First-principles data

Within DFT (r2SCAN), beryllium diphosphide (P41212, tetragonal) (calculated at 600 K) is found to have an upper cut-off frequency enclosing 50% of the integrated spectral thermal conductivity κ(ω) of 92 cm-1 and an upper cut-off frequency enclosing 90% of the integrated spectral thermal conductivity κ(ω) of 164 cm-1.
Within r2SCAN+rVV10, CaSr2P4 (Fdd2, orthorhombic) (calculated at 600 K) is found to have an upper cut-off frequency enclosing 50% of the integrated spectral thermal conductivity κ(ω) of 40 cm-1 and an upper cut-off frequency enclosing 90% of the integrated spectral thermal conductivity κ(ω) of 102 cm-1.
Within DFT (r2SCAN), olivine-type calcium thiosilicate (calculated at 300 K) is found to have an upper cut-off frequency enclosing 50% of the integrated spectral thermal conductivity κ(ω) of 50 cm-1 and an upper cut-off frequency enclosing 90% of the integrated spectral thermal conductivity κ(ω) of 143 cm-1.
Within DFT (r2SCAN), PdBi2O4 (P4/ncc, tetragonal) (calculated at 600 K) is found to have an upper cut-off frequency enclosing 50% of the integrated spectral thermal conductivity κ(ω) of 35 cm-1 and an upper cut-off frequency enclosing 90% of the integrated spectral thermal conductivity κ(ω) of 133 cm-1.
Sc6TeO12 (R-3, rhombohedral) (calculated at 600 K) was studied in DFT (r2SCAN), where its upper cut-off frequency enclosing 50% of the integrated spectral thermal conductivity κ(ω) equals 77 cm-1 and its upper cut-off frequency enclosing 90% of the integrated spectral thermal conductivity κ(ω) equals 280 cm-1.
Na4Al3Si3O12 (P-43n) (at 300 K) was studied in DFT (r2SCAN), where its upper cut-off frequency enclosing 50% of the integrated spectral thermal conductivity κ(ω) equals 44 cm-1 and its upper cut-off frequency enclosing 90% of the integrated spectral thermal conductivity κ(ω) equals 152 cm-1.
Within DFT (r2SCAN), Hf2FePtSb2 (I-42d) (at 600 K) is found to have an upper cut-off frequency enclosing 50% of the integrated spectral thermal conductivity κ(ω) of 56 cm-1 and an upper cut-off frequency enclosing 90% of the integrated spectral thermal conductivity κ(ω) of 126 cm-1.
Ba2CoSe2O6Cl2 (Pnnm, orthorhombic) (calculated at 300 K) was studied in r2SCAN+U, where its upper cut-off frequency enclosing 50% of the integrated spectral thermal conductivity κ(ω) equals 44 cm-1 and its upper cut-off frequency enclosing 90% of the integrated spectral thermal conductivity κ(ω) equals 198 cm-1.
Within DFT (r2SCAN), Mg2SrP2 (P-3m1, trigonal) (calculated at 300 K) is found to have an upper cut-off frequency enclosing 50% of the integrated spectral thermal conductivity κ(ω) of 67 cm-1 and an upper cut-off frequency enclosing 90% of the integrated spectral thermal conductivity κ(ω) of 193 cm-1.
ScYBa3S6 (R-3c, rhombohedral) (calculated at 600 K) was studied in r2SCAN+rVV10, where its upper cut-off frequency enclosing 50% of the integrated spectral thermal conductivity κ(ω) equals 41 cm-1 and its upper cut-off frequency enclosing 90% of the integrated spectral thermal conductivity κ(ω) equals 183 cm-1.
Within r2SCAN+rVV10, Na3InCl6 (P-31c) (at 300 K) is found to have an upper cut-off frequency enclosing 50% of the integrated spectral thermal conductivity κ(ω) of 28 cm-1 and an upper cut-off frequency enclosing 90% of the integrated spectral thermal conductivity κ(ω) of 112 cm-1.
Within DFT (r2SCAN), Sn3Ba4O10 (I4/mmm, tetragonal) (calculated at 300 K) is found to have an upper cut-off frequency enclosing 50% of the integrated spectral thermal conductivity κ(ω) of 65 cm-1 and an upper cut-off frequency enclosing 90% of the integrated spectral thermal conductivity κ(ω) of 264 cm-1.